Computed values

At the rev-vdW-DF2//r²SCAN+rVV10 level, MeNHNH2 adsorbed on α-cristobalite SiO2(101) with 4.9 single silanols per nm² (molecular adsorption, coverage 0.61 nm⁻²) (remark: the same calculation in r2SCAN+rVV10 missed its lab check) shows an adsorption energy (negative if bound) of -0.98 eV.
According to DD-RSH-CAM, the ruthenium interstitial ($\mathrm{Ru_{i}}$) in ZnTe in F$\bar{4}$3m, cubic (remark: a lower state may be missing; spin-orbit coupling matters here, and is left out; less sure for a partly filled d or f shell; a charge may not be stable; this method missed its lab check) has a transition level above valence band (+2/+1) of 0.15 eV, a transition level below conduction band (+2/+1) of 2.65 eV, a transition level above valence band (0/-2) of 2.72 eV and a transition level below conduction band (0/-2) of 0.09 eV.
According to r²SCAN+rVV10, wurtzite AlN with Be on 2.08% of the cation sites and O on 2.08% of the anion sites (stress-free, one quasi-random Al47BeN47O cell, lowest unconstrained path found for polarization reversal in 48 formula units) has a volume per cation site (at the transition state) of 21.06 Å³, a c/a ratio (at the transition state) of 1.616 and a calculated band gap (at the transition state) of 4.4 eV.
According to DFT-r2SCAN, a free-standing 0.67 nm thick (110) film of Mo in Im-3m (3 atomic layers, with 7.1 H atoms/nm² adsorbed in an ordered layer on the top face) has a height of H above the film's highest atom of 1.04 Å and a shortest distance from adsorbed H to Mo of 1.94 Å.
At the transition-state theory on optB88-vdW//r²SCAN+rVV10 level, the reaction [C4H10N]* + HfCl4 → Cl* + [C4H10N]HfCl3 at a full inhibitor layer of butylamine (bound by BuNH2 + OH* → C4H10N* + H2O; 4.2 per nm²) on amorphous HfO$_2$ with 6.7 OH per 100 Å² of surface (1.19 nm² surface unit cell, gas-phase pressure of 10 Pa) (remark: not checked against measurements; one patch of a glass that a learned potential made; with estimated vibrations) shows a log10 of the net rate per site in s⁻¹, ignoring competing reactions (150 °C) of -2.2, a log10 of the net rate per site in s⁻¹, ignoring competing reactions (250 °C) of -2.1 and a log10 of the net rate per site in s⁻¹, ignoring competing reactions (350 °C) of -2.0.
According to r²SCAN-D4//ωB97X-D3(BJ), the gas-phase dissociative ionization e⁻ + Mn(MeCp) → Mn + MeCp⁺ + 2 e⁻ (remark: not checked against measurements; a ground state's spin is unsure) has a thermochemical threshold energy at 0 K of 10.59 eV.
At the DFT-r2SCAN level, silicon at the gallium position ($\mathrm{Si_{Ga}}$) in InGaZnO$_4$ in P2/m, monoclinic (Ga and Zn ordered in rows, charge +1, Cs symmetry, local vibrational mode: the 3rd highest of 4, mainly a stretch of O-Si) (remark: its lab check passed, but had no case like this) shows an isotope shift of the harmonic wavenumber (³⁰Si in place of ²⁸Si at the defect's Si) of -2.4 cm-1.
At the r²SCAN+rVV10 with HSE06 band edges level, interstitial Mo in 1T-HfS2 in P-3m1 (with the pure elements as reservoirs) (remark: a lower state may be missing; not checked against measurements) shows a formation energy with Fermi level in mid gap of -0.16 eV and a most stable charge with Fermi level in mid gap of 2 e.
At the RPBE on r²SCAN geometries level, the coherent twin boundary on (111) in TiAl in P4/mmm (under 2% tensile biaxial strain in the plane) (remark: not checked against measurements) shows a fault energy of 63.7 mJ/m².
According to LAK on r²SCAN geometries, an O atom (bonded to 2 In and 1 Ga; 3.04 Å from the defect) at interstitial H (charge -1; as H on metal; nearest metals Ga at 1.6 Å, Ga at 2.0 Å, Ga at 2.4 Å, In at 3.1 Å and Ga at 3.2 Å) in amorphous In-Ga oxide (In:Ga = 1:5) (remark: such values missed their lab check; a learned potential made the glass; usually not the lowest form at this charge) has a quadrupole coupling C_Q of ¹⁷O of 4.71 MHz.
According to r²SCAN + harmonic transition-state theory, a Si dangling bond (backed by three O) near the interface of SiO2 on Si(110) (model 2) (3.5 Å into the amorphous SiO2 from interface 1, total charge 0, reaction: Si• + H2 → Si-H + H) (remark: one path at one site in one model; only H's modes are counted; no tunnelling; the same calculation in HSE06 missed its lab check) has a kinetic isotope effect on the forward rate, hydrogen over deuterium (at 125 °C) of 4.4, a kinetic isotope effect on the forward rate, hydrogen over deuterium (at 400 °C) of 2.8, a kinetic isotope effect on the reverse rate, hydrogen over deuterium (at 125 °C) of 2.0 and a kinetic isotope effect on the reverse rate, hydrogen over deuterium (at 400 °C) of 1.7.
According to one-shot HSE06 on r²SCAN+rVV10 orbitals and geometries, a slab model of the monoclinic Hf$_{0.5}$Zr$_{0.5}$O$_2$ (111) surface (P21/c, free-standing, 4 cation layers) (alternating Hf and Zr planes, bare surfaces) (remark: not checked against measurements) has a surface energy (mean of both faces) of 1.3 J/m2 and an energy relative to the bulk monoclinic (P21/c) phase of 496.3 meV per cation.
According to DFT-HSE06, interstitial H in amorphous In-Ga-Zn-O with an In:Ga:Zn atomic ratio of 1:2:1 (171-atom supercell, sample 2, E$_F$ at the CBM, referenced to ½H$_2$) (remark: a learned potential made the glass; the activation energy is too high, to judge by measurements) has a lowest formation energy plus long-range migration barrier (charge +1) of 0.27 eV.
At the PBE0-D3(BJ) on r²SCAN+rVV10 geometries level, the reaction Si-O + H2 → Si-H + H-O of one molecule with one Si-O bond in amorphous Si2N2O (at one 1.6 Å bond picked as typical, with the attacked Si bonded to 3 O and 1 N, and the leaving O to 2 Si at an angle of 145° to the bond) (remark: the same calculation in r2SCAN+rVV10 missed its lab check on reaction energies; a learned potential made the glass; the attacked bond doesn't fully break) shows a reaction energy (from the free gas and the empty glass, negative if favourable) of 2.02 eV.
At the DFT-r2SCAN level, Ti on In's site with added H near the interface of amorphous Al2O3 on amorphous In3GaZn2O8 (2.3 Å into the amorphous In3GaZn2O8 from interface 1) (remark: one site in one model; not checked against measurements) shows a binding energy (positive if bound) relative to interstitial H 5.3 Å into the amorphous In3GaZn2O8 (Fermi level at the VBM of amorphous In3GaZn2O8) of -0.53 eV, a binding energy (positive if bound) relative to interstitial H 5.3 Å into the amorphous In3GaZn2O8 (Fermi level at mid-gap of amorphous In3GaZn2O8) of -0.53 eV and a binding energy (positive if bound) relative to interstitial H 5.3 Å into the amorphous In3GaZn2O8 (Fermi level at the CBM of amorphous In3GaZn2O8) of -0.53 eV.
According to r²SCAN-D4//ωB97X-D3(BJ), the gas-phase ion-pair formation e⁻ + Htriaz → triaz⁺ + H⁻ + e⁻ (parent molecule: 1,3-diisopropyltriazene, triaz: the neutral radical of the 1,3-diisopropyltriazenido ligand) (remark: not checked against measurements) has a thermochemical threshold energy at 0 K of 9.34 eV.
According to RPBE//rev-vdW-DF2, the reaction star-C4* → CCC* + C* on Si-terminated MnP-type RhSi(011) (axes b < a < c) (star-C4: three bare carbon atoms around a fourth) (remark: not checked against measurements) has a reaction energy (each species adsorbed separately) of -0.43 eV.
At the scalar-relativistic r²SCAN level, an isolated pair of neutral Ga and Rh atoms (lowest electronic state found, spin-unrestricted) shows a net number of unpaired spins (1.4 Å apart) of 0.00, a net number of unpaired spins (1.5 Å apart) of 0.00, a net number of unpaired spins (1.6 Å apart) of 0.00, a net number of unpaired spins (1.8 Å apart) of 0.00 and a net number of unpaired spins (2 Å apart) of 0.00.
At the r²SCAN + Boltzmann transport with a constant relaxation time level, ZrCuGa in P6$_3$/mmc, hexagonal (at the r2SCAN equilibrium geometry) (remark: this method missed its lab check on Hall coefficients for a constant mean free path; the lattice has imaginary phonons at 295 K in one or more functionals) shows an ordinary weak-field Hall coefficient at 295 K (negative if electron-like) (field along a) of 0.342 ×10⁻¹⁰ m³/C, an ordinary weak-field Hall coefficient at 295 K (negative if electron-like) (field along c) of 5.80 ×10⁻¹⁰ m³/C and an ordinary weak-field Hall coefficient at 295 K (negative if electron-like) (averaged over directions) of 2.16 ×10⁻¹⁰ m³/C.
According to ωB97M-V//ωB97X-D3(BJ), the gas-phase ion-pair formation e⁻ + SnH(OMe)3 → Sn(OMe)3⁺ + H⁻ + e⁻ (remark: not checked against measurements) has a thermochemical threshold energy at 0 K of 9.86 eV.
According to CCSD(T)//ωB97X-D3(BJ), the gas-phase dissociation Ru(allyl)I → Ru(allyl) + I (remark: not checked against measurements) has a bond dissociation energy at 0 K of 3.00 eV.
At the DFT-PBEsol level, Ga-doped wurtzite Al$_{0.67}$Sc$_{0.33}$N with Ga on 8.33% of cation sites (zero pressure, one Al$_{28}$Sc$_{16}$Ga$_4$N$_{48}$ SQS) shows a longitudinal sound speed along c at open circuit of 8.20 km/s.
At the PBEsol on rescaled r²SCAN geometries level, a freestanding 0.72-nm-thick (110)-oriented thin film of Al$_3$Sc in Pm$\bar{3}$m, cubic (5 atomic layers, symmetric Al termination) (remark: this method missed its lab check on elements' work functions) shows a work function of 4.14 eV.
According to DFT-r2SCAN, the nitrogen–vacancy complex ($\mathrm{N_{O}}$–$\mathrm{Vac_{Al}}$) in θ-Al$_2$O$_3$ (charge-state-specific ground-state geometry) (remark: not checked against measurements) has a transition level above valence band (+1/0) of 1.69 eV, a pressure coefficient of the transition level's height above the valence band (+1/0) of 6 meV/GPa and a pressure coefficient of the transition level's depth below the conduction band (+1/0) of 39 meV/GPa.
According to HSE06 (partly with r²SCAN force constants) + T-matrix and Boltzmann transport, iron at the silicon position ($\mathrm{Fe_{Si}}$) in β-Si$_3$N$_4$ (q = -2, 4 unpaired e⁻, directional avg., excl. free-carrier scattering) (remark: the same calculation in r2SCAN missed its lab check on dopants that give free carriers; the defect's scattering is probably a little low; leaves out scattering by the defect's spin or reorientation; may not be converged in the phonon mesh; this method makes the pure crystal's conductivity far too high) has a lattice thermal conductivity at 300 K (1e17 defects/cm³) of 203 W/(m K), a lattice thermal conductivity at 300 K (1e18 defects/cm³) of 195 W/(m K), a lattice thermal conductivity at 300 K (1e19 defects/cm³) of 150 W/(m K) and a lattice thermal conductivity at 300 K (1e20 defects/cm³) of 71.5 W/(m K).
At the DFT-HSE06 level, substitutional N on the O site in amorphous In-Zn-O (In:Zn = 2:1) (averaged across sites) (remark: a learned potential made the glass; not checked against measurements, and a related check on crystals missed; the RPA puts such levels lower in energy) shows a transition level below conduction band (+1/-1) of 0.24 eV.
At the scalar-relativistic PBE0 level, the Mg–Ca pair (neutral atoms, isolated) (ΔE = E$_{pair}$ − ΣE_atom, lowest electronic state identified) (remark: not checked against measurements) shows an interaction energy (0.9 Å apart) of 103.7 eV, an interaction energy (1 Å apart) of 73.95 eV, an interaction energy (1.1 Å apart) of 51.99 eV, an interaction energy (1.2 Å apart) of 36.09 eV, an interaction energy (1.3 Å apart) of 25.20 eV and an interaction energy (1.4 Å apart) of 17.99 eV.
At the HSE06 on r²SCAN+rVV10 geometries level, the P21/c monoclinic phase of HfO$_2$ with Ce dopants occupying 6.25% of cation sites (epitaxially strained to the (001) plane of the polar phase at +1% biaxial strain, in its own lowest-energy orientation, single Hf$_{30}$Ce$_2$O$_{64}$ SQS) (remark: not checked against measurements) shows a calculated band gap (counting any defect levels) of 4.1 eV.
According to RPBE//rev-vdW-DF2, PH_ads → H_ads + P_ads on the (111) surface of iridium (remark: the saddle is mainly another motion than the bond's breaking) has an activation barrier from the adsorbed reactant of 0.42 eV.
At the r²SCAN on r²SCAN+rVV10 geometries level, a substrate-free ZrO$_2$ film with a thickness of 8 cation layers, cut parallel to the (011) plane of the polar Pca21 crystal (c as the polar axis, uptake of 2 H$_2$O per surface plus transfer of 1 H⁺ from the positive to the negative surface, cell area 38 Å²) (remark: not checked against measurements; rough, as the bare film leaves this phase) shows an energy change from the bare film (per cell, taking up H2O, negative if favorable) of -4.921 eV.
According to transition-state theory on optB88-vdW//r²SCAN+rVV10, the reaction Ru(tmm)(CO)3 → Ru(CO)3* + tmm* (Ru(tmm)(CO)3 = tricarbonyl(trimethylenemethane)ruthenium) at a full inhibitor layer of butylphosphonic acid (bound by BuPO3H2 → PC4H10O3* + ½ H2; 5.4 per nm²) on clean Cu(111) (1.48 nm² surface unit cell, gas-phase pressure of 10 Pa) (remark: not checked against measurements; a surface atom is drawn up, over an unknown barrier; from a constrained structure, not a true saddle; its electronic state is in doubt; the final products' energy is unknown; with estimated vibrations) has a log10 of the net rate per site in s⁻¹, ignoring competing reactions (150 °C) of -30.6, a log10 of the net rate per site in s⁻¹, ignoring competing reactions (250 °C) of -24.9 and a log10 of the net rate per site in s⁻¹, ignoring competing reactions (350 °C) of -20.9.
According to DFT-PBEsol, Sc-doped zinc-blende GaN (29.2% of cations replaced) (zero pressure, one Ga$_{34}$Sc$_{14}$N$_{48}$ SQS) (remark: not checked against measurements) has an energy relative to the wurtzite phase of 50.7 meV per formula unit.